DFT results

PET-OMat-S (machine-learned potential) run on Ba8PbGeP2 (P4/mmm), 1 + 1 superlattice finished: formation energy = -0.62 eV per atom
HSE06 hybrid DFT run on ScAlTe2 (P-3m1), 4 + 4 superlattice finished: volume = 25.8 Å³ per atom